compound	symmetry	case	theory	remark	result
hexagonal mercury zinc telluride (HgZnTe2)	P63mc	-	r²SCAN	-	elastic constant C33 83.36 GPa; elastic constant C44 16.05 GPa; Poisson's ratio from the Hill-averaged bulk and shear moduli 0.317; isotropic aggregate V_P 3.162 km/s; transverse elastic wave velocity in the polycrystal 1.637 km/s; θ_D from the mean sound velocity 172.2 K
cubic CuAlC4N4	P-43m	-	r²SCAN	-	average electron effective mass 2.62 m_0
rhombohedral sodium scandium sulfide (NaScS2)	R-3m	-3% uniaxial strain along [11-20]	GGA-PBEsol	-	lowest zone-centre optic mode frequency (negative when imaginary) 144.1 cm-1; mean high-frequency relative permittivity 6.369; polarization-averaged long-wavelength refractive index 2.524
M-type lutetium tantalate	C2/c	-1% biaxial strain in the (100) plane	WC	-	theoretical lowest direct band-gap energy E_dir 4.036 eV
tetragonal Ti5Co3 intermetallic	P4/mmm	at 6 GPa	r²SCAN	-	theoretical band gap E_g 0.0 eV
rhombohedral CeGa intermetallic	R-3m	-	GGA-PBEsol	-	calculated density 8.318 g/cc; average distance from each atom to its closest neighbor 3.037 Å; unit-cell parameter a 3.037 Å; unit-cell edge length c 15.74 Å; shortest interatomic distance involving Ga 3.037 Å
tetragonal Fe2CoPdNi4 intermetallic	P4/mmm	-	SevenNet-0 (machine-learned potential)	-	volume per atom 12 Å³/atom
monoclinic RbOsOBr4	C2/m	-	rev-vdW-DF2	doubtful: the average over energy may be far from the value at the Fermi level itself, and can even change the other way	density of states within about 0.2 eV of the Fermi energy 0.965 states/eV per atom
FeCoSi	Pnma	+2.4% biaxial strain in the (010) plane	GGA-PBEsol	-	volume per atom 11 Å³/atom
tetragonal MnFe9CoPt intermetallic	P4mm	-	MACE-MPA-0 (machine-learned potential)	-	volume per atom 12 Å³/atom
trigonal BaVAsO6	P312	-	PBEsol+DMFT	-	largest screened d-shell local moment in the paramagnetic phase 0.000 μ_B; largest instantaneous d-shell moment m_inst 1.429 μ_B
monoclinic Cu2HgPbSe2Te2	C2	-	PET-MAD-S 1.6 (machine-learned potential)	-	volume per atom 28 Å³/atom